{"formula": "VTa4MoC6", "sg": "P-3m1", "xc": "hybrid DFT (HSE06)", "volume per atom [Å³ per atom]": 10.5}
{"formula": "BAl4PSb4", "sg": "R3m", "xc": "DFT (PBEsol)", "volume per atom [Å³ per atom]": 25.0}
{"formula": "Ag3InSnBi", "sg": "R3", "xc": "OFR2", "volume per atom [Å³ per atom]": 22.0}
{"formula": "AlZr2Ti", "sg": "P4/mmm", "xc": "EAM (force field)", "volume per atom [Å³ per atom]": 20.7}
{"formula": "Mg2CdZnO4", "sg": "Cm", "case": "+0.5% biaxial strain in the (001) plane", "xc": "DFT (PBEsol)", "volume per atom [Å³ per atom]": 12.9}
{"formula": "MnPd2Pb", "sg": "Fm-3m", "case": "ε_biax = -1.2% in the (001) plane", "xc": "LAK", "volume per atom [Å³ per atom]": 18.8}
{"formula": "Y5Ga", "sg": "P4/mmm", "xc": "DFT (r2SCAN)", "volume per atom [Å³ per atom]": 30.0}
{"formula": "Y3RhZn2", "sg": "P4/mmm", "xc": "PET-OMat-S (machine-learned potential)", "volume per atom [Å³ per atom]": 21.9}
{"formula": "LuSbO3", "sg": "R3m", "xc": "DFT (PBEsol)", "volume per atom [Å³ per atom]": 16.5}
{"formula": "scandium dioxide", "sg": "P-1", "case": "[001] axis strained uniaxially by +1%", "xc": "hybrid DFT (HSE06)", "volume per atom [Å³ per atom]": 11.0}
{"formula": "Ca3Mg3Ga2", "sg": "P-62m", "xc": "DFT (r2SCAN)", "volume per atom [Å³ per atom]": 26.8}
{"formula": "ordered CaS0.75Se0.25", "sg": "P4/mmm", "case": "under 0.5 GPa pressure", "xc": "DFT (r2SCAN)", "volume per atom [Å³ per atom]": 23.7}
{"formula": "Y2Cu2Zn", "sg": "Immm", "xc": "DFT (r2SCAN)", "volume per atom [Å³ per atom]": 19.6}
{"formula": "Ge2Si7C", "sg": "R3m", "xc": "HSEsol", "volume per atom [Å³ per atom]": 18.3}
{"formula": "ordered Sn0.25Si0.75", "sg": "R3m", "case": "ε_biax = -0.8% in the (0001) plane", "xc": "DFT (r2SCAN)", "volume per atom [Å³ per atom]": 23.2}
{"formula": "Na2Fe2OTe2", "sg": "I4/mmm", "xc": "DFT (PBEsol)", "volume per atom [Å³ per atom]": 19.3}